Q: What does DFT (PBEsol) give for Ni<sub>3</sub>W (10-10) (P6<sub>3</sub>/mmc) (8.7 Å slab)?
A: The work function is 5.0 eV.

Task: estimate the DFT (PBEsol) result for a neutral lithium vacancy in CaLiSb (Pnma) (vs. pure elements, 24 atoms/cell).
Answer: formation energy 1.5 eV